Computed values

With r2SCAN meta-GGA, we obtain for Cd2Ag2AsPO8 (Amm2) (remark: doubtful: it includes the strain energy of another functional's geometry) a ΔE_mix vs. Cmcm CdAgPO₄ and Cmcm CdAgAsO₄ of 5.029 meV/atom.